| compound | space group | functional | formation energy [eV per atom] |
|---|---|---|---|
| Rb2PbBr6 | I4/m, No. 87 | r2SCAN | -1.3 |